Calculated properties

formula; symmetry; system; theory; result
Sc₅As₄Te; Immm, #71; -; DFT (r2SCAN); formation energy -1.55 eV per atom
AcBi₃S₆; P2₁/m, #11; -; hybrid DFT (HSE06); calculated least direct gap 1.92 eV
Ti5Sn; Cmcm; -; DFT (r2SCAN); net magnetic moment 0.01 μB per atom
Li2SnGeS4; I-42m; (101) surface; DFT (r2SCAN); ionization potential 5.40 eV
TbTh₂Si₂; P4/mbm, #127; -; DFT (r2SCAN); formation energy -0.72 eV per atom
Ba₆N₃Br₂F; P3̄m1, #164; -; hybrid DFT (HSE06); calculated least direct gap 1.92 eV
Sr4Ac; R-3m; -; DFT (r2SCAN); "density 3.52 g/cm³; cohesive energy 2.12 eV/atom; states at Fermi level 0.95 per eV per atom"
ZnFeRhO₄; Imma, #74; -; r2SCAN+U; bulk modulus 193 GPa
Cu₂CdBr₄; I4̄2m, #121; -; r2SCAN+rVV10; formation energy -0.59 eV per atom
C15 SrRh₂(331) surface; -; -; DFT (r2SCAN); work function 2.95 eV
Ba₄P₂O; Cmce, #64; -; DFT (r2SCAN); volume 31.9 Å³ per atom
Sc₂Pd₅Al; Pbam, #55; -; DFT (r2SCAN); bulk modulus 150 GPa
LaCo₂Ga₅; Immm, #71; -; DFT (r2SCAN); "density 7.48 g/cm³; energy above competing phases 25 meV/atom; cohesive energy 3.86 eV/atom; states at Fermi level 0.49 per eV per atom"
HfZr₅N₆; P6₃/mcm, #193; -; DFT (r2SCAN); net magnetic moment 0.00 μB per atom
V₂SnC MAX phase; P6₃/mmc, #194; double counting: fixed, bands: pbesol, kelvin: 600; PBEsol+DMFT at 600 K with a fixed double counting; magnetic ions' share of the states at the poorer edge of the gap by DMFT, taken as 0 if there is no gap or a wide band sets it 0.00 %
TbZn(210) surface; Pm3̄m, #221; -; DFT (PBEsol); work function 3.34 eV